Calculated properties

[r2SCAN+rVV10] LaAgSn2Te4 (P2/m): distance to the next valence band = 0.58 eV